First-principles data

## NaCl-type mercury(II) oxide, relaxed from the rocksalt structure
MACE-MPA-0 (machine-learned potential) results
enthalpy of formation: -0.27 eV per atom
observed: HgO (yellow, orthorhombic, Pnma): formation enthalpy -90.83 kJ/mol (298 K)

## Hg2Mg3S4Se (I-4m2)
HSE03 results
calculated electronic band gap: 2.17 eV

## orthorhombic Cd2HgO3 (Imm2)
GGA-PBEsol results
enthalpy of formation: -0.75 eV per atom

## orthorhombic Cs3CuGe4 (Pmmn)
LDA results
volume per atom: 31.9 Å³/atom

## rhombohedral Ca2Ni6GaC (R-3m)
MACE-MPA-0 (machine-learned potential) results
lowest optical-branch frequency at the BZ center (negative for an imaginary mode): 81.54 cm-1

## trigonal NaFeAlH6 (P312), +1.5% biaxial strain parallel to (0001)
r²SCAN results
volume per atom: 9.0 Å³/atom

## cubic ZnSnBi2 (Fm-3m)
r²SCAN results
theoretical density: 9.200 g/cm³
avg. NN distance rNN: 3.280 angstrom
lattice constant a: 7.575 angstrom
⟨d⟩ from the Zn site to its 8 NNs: 3.280 angstrom

## Pd5CoCu4Bi2 (Cm)
r²SCAN results
N(E) within ~0.4 eV of EF: 0.458 states/eV per atom
electron spin polarization in an energy window around EF: -16.54 %
highest spin moment of any atom: 2.081 μ_B

## tetragonal Zr2CrAu (P4/mmm)
LDA results
N(E) within ~0.2 eV of EF: 0.982 states/eV per atom
average electron speed at the Fermi level: 3.243 10⁵ m/s

## monoclinic NbW3Ni4Ge4 (Pm), +1.5% (001) biaxial strain, out-of-plane dimension fixed
r²SCAN results
avg. NN distance rNN: 2.440 angstrom
smallest first-neighbour distance of nickel: 2.311 angstrom
maximum distance from Ni to its first-shell neighbors: 2.407 angstrom

## monoclinic Ga3AlN3As (Pm)
GGA-PBEsol results
enthalpy of formation: -0.47 eV per atom

## orthorhombic NiRuCu3 (Imm2), sheared by +1.12% between the [010] and [100] axes
PET-MAD-S 1.6 (machine-learned potential) results
elastic strain energy: 0.503 meV atom⁻¹
shearing stress: 1.260 GPa

## Sr2In6Cd (P-3m1)
r2SCAN+rVV10+SOC results
enthalpy of formation: -0.42 eV per atom

## monoclinic VFe2Pt2 (C2/m), under uniaxial strain of +2% in the [010] direction, other dimensions fixed
r²SCAN results
remark: doubtful
magnetization M: 0.90 Bohr magnetons per atom

## hexagonal vanadium disilicide, +1% (11-20) biaxial strain, out-of-plane dimension fixed
r²SCAN results
remark: doubtful
elastic strain energy: 3.875 meV atom⁻¹

## Cd4HgO5 (I4/m)
LDA results
remark: doubtful: it includes the strain energy of another functional's geometry
enthalpy of formation: -1.22 eV per atom

## triclinic P9Se4S2 (P-1), using the As9Se4S2 cell parameters
BEEF-vdW results
N(E) within ~0.4 eV of EF: 0.382 states/eV per atom

## Ag5BiO5 (C2/m), +1.6% biaxial strain in the (001) plane
r²SCAN results
volume per atom: 14.8 Å³/atom

## orthorhombic SrAsP (Pna21)
r²SCAN results
harmonic mean of the directional hole effective masses: 1.443 m0

## Zr5NiZn4 (P4/mmm), -0.8% biaxial strain in the (001) plane
r²SCAN results
calculated electronic band gap: 0.00 eV

## monoclinic FePt5 (C2/m), +1% biaxial strain parallel to (100)
GGA-PBEsol results
maximum distance from Fe to its first-shell neighbors: 2.767 angstrom
relative change in the (100) interplanar spacing: -1.290 %

## orthorhombic Pt3Ni3Mg2 (Pmmm), using the Pt3Ni3Zn2 cell parameters
GGA-PBEsol results
magnetization M: 0.21 Bohr magnetons per atom

## rhombohedral Sc2SbBi (R-3m)
HSE results
enthalpy of formation: -1.00 eV per atom

## trigonal AuNi4Cu4In3 (P3m1), at p = 3 GPa
HSE results
volume per atom: 13.7 Å³/atom